{"compound": "MgTi2Zr3", "space_group": "P4/mmm, no. 123", "method": "EAM (force field)", "bulk modulus K [GPa]": 103}
{"compound": "Zr6ON", "space_group": "P312", "method": "MACE-MPA-0 (machine-learned potential)", "bulk modulus K [GPa]": 131}
{"compound": "SrCuGe3", "space_group": "Fmm2", "method": "PBEsol", "bulk modulus K [GPa]": 73}
{"compound": "GeTe2", "space_group": "I-42d", "method": "MACE-MPA-0 (machine-learned potential)", "remark": "doubtful: it relaxed to a cell whose proportions differ from the given one's by over 8%", "bulk modulus K [GPa]": 15}
{"compound": "HfO6Sc3", "space_group": "P21/m, no. 11", "method": "MACE-MPA-0 (machine-learned potential)", "bulk modulus K [GPa]": 169}
{"compound": "CuK2P2Rb3", "space_group": "R-3m, no. 166", "method": "r2SCAN", "bulk modulus K [GPa]": 21}
{"compound": "AlZr2", "space_group": "Cmcm, no. 63", "method": "PBEsol", "bulk modulus K [GPa]": 110}
{"compound": "AgSr2", "space_group": "C2/m, no. 12", "method": "PET-OMAD-S (machine-learned potential)", "bulk modulus K [GPa]": 17}